[transition-state theory on r2SCAN+rVV10 (no better than guessing on published processes)] bare Cu(111) vs. a-SiO2 (4.1 OH/nm²), initial uptake of HfCl4 after the inhibitor diethyl sulfide (100 Pa; a full layer wherever it stays), precursor at 10 Pa (remark: this method missed its lab check on sticking probabilities; first steps on ideal surfaces, not a film's selectivity; one patch of a glass that a learned potential made; the limits are for a further step that takes 1 s or no time; the slab has a lower form; this approach missed its lab check on selectivity; uptake on Cu(111) is rough): lower bound on the base-10 logarithm of the uptake rate on Cu(111) relative to SiO2 at 150 °C = -3.0, lower bound on the base-10 logarithm of the uptake rate on Cu(111) relative to SiO2 at 250 °C = -7.5, lower bound on the base-10 logarithm of the uptake rate on Cu(111) relative to SiO2 at 350 °C = -7.1, upper estimate of log10 of the uptake rate on Cu(111) relative to SiO2 at 150 °C = 0.0, upper estimate of log10 of the uptake rate on Cu(111) relative to SiO2 at 250 °C = 0.0, upper estimate of log10 of the uptake rate on Cu(111) relative to SiO2 at 350 °C = 0.0